First-principles data

At the PBEsol level, Ge1 Mg1 N2 (P3m1, No. 156) (under biaxial strain of +1.6% in the (0001) plane, other dimensions fixed) shows a strain energy E_s of 6.160 meV atom⁻¹ and an average in-plane stress (σ_xx + σ_yy)/2 (tensile > 0) of 5.137 GPa. At the PBEsol level, Ge6 Pb2 Si3 Sn1 (P31m, No. 157) (-1.6% (0001) biaxial strain) shows a strain energy E_s of 5.783 meV atom⁻¹ and an average in-plane stress (σ_xx + σ_yy)/2 (tensile > 0) of -2.343 GPa.